Computed values

With rev-vdW-DF2, we obtain for the decomposition of adsorbed SiH3OC(CH3)(CHC(CH3)(O)) to adsorbed SiH2OC(CH3)(CHC(CH3)(O)) and adsorbed H on the Ru/Si-terminated (110) face of RuSi in the CsCl structure (remark: this method missed its lab check; it probably has a faster way to split) an energy of the transition state relative to the gas-phase reactant of -1.93 eV.